Calculated properties

BaLa2In2O7 (P42/mnm)
functional: HSE06
enthalpy of formation: -2.61 eV per atom